Computed values

At the r2SCAN+U+rVV10 level, MnNiCl6 [R-3, No. 148] shows a net magnetization of 0.62 Bohr magnetons per atom.
According to r2SCAN+rVV10, KLi4Br5 [Cmc21] has a net magnetization of 0.00 Bohr magnetons per atom.
At the r2SCAN level, VMnO4 [P-421m, No. 113] shows a net magnetization of 0.00 Bohr magnetons per atom.
According to r2SCAN+U, K2CoI3Br2 [P-4] (remark: the magnetic order is undecided) has a net magnetization of 0.38 Bohr magnetons per atom.
At the r2SCAN level, AuCa2As [Fm-3m, No. 225] shows a net magnetization of 0.00 Bohr magnetons per atom.
According to r2SCAN, PtFe4 [I4/m, No. 87] has a net magnetization of 2.38 Bohr magnetons per atom.
According to PBE, CaBrCl [Pmn21] has a net magnetization of 0.00 Bohr magnetons per atom.
According to r2SCAN+rVV10, Bi2SrSe4 [I-42d, No. 122] has a net magnetization of 0.00 Bohr magnetons per atom.
According to r2SCAN, Sc8HfP [P63/mmc] has a net magnetization of 0.00 Bohr magnetons per atom.
At the PBE level, MnLiCsP2 [I-4m2, No. 119] shows a net magnetization of 0.00 Bohr magnetons per atom.
According to r2SCAN, BaCaAu2Ge2 [P-3m1] has a net magnetization of 0.14 Bohr magnetons per atom.
At the r2SCAN level, TiMgBaO4 [P63, No. 173] shows a net magnetization of 0.00 Bohr magnetons per atom.
According to r2SCAN+U, Pt3NiCaO8 [R-3m, No. 166] has a net magnetization of 0.00 Bohr magnetons per atom.
At the HSE06 level, BeLiN [P21/c, No. 14] shows a net magnetization of 0.00 Bohr magnetons per atom.
At the r2SCAN+rVV10 level, PO2 [Cm, No. 8] shows a net magnetization of 0.00 Bohr magnetons per atom.
At the r2SCAN level, NaTcO5P [Pna21, No. 33] shows a net magnetization of 0.38 Bohr magnetons per atom.
According to r2SCAN+U, V3Cr2O6 [C2, No. 5] has a net magnetization of 0.00 Bohr magnetons per atom.
At the PBE level, Sc3Be3Al2B [P-62m] shows a net magnetization of 0.00 Bohr magnetons per atom.
According to r2SCAN, HfScAcBaO6 [I-4, No. 82] has a net magnetization of 0.00 Bohr magnetons per atom.
At the r2SCAN+rVV10 level, NbTa8S [P4/nmm, No. 129] shows a net magnetization of 0.00 Bohr magnetons per atom.
At the r2SCAN level, MoLi4As3 [C2/m, No. 12] shows a net magnetization of 0.00 Bohr magnetons per atom.
According to r2SCAN, Nb5Sr2O10 [Amm2, No. 38] has a net magnetization of 0.00 Bohr magnetons per atom.
At the r2SCAN level, In4IrBa [Cmcm, No. 63] shows a net magnetization of 0.00 Bohr magnetons per atom.
At the r2SCAN level, Fe5Mn3Ti2Sc2 [P-6m2, No. 187] shows a net magnetization of 0.85 Bohr magnetons per atom.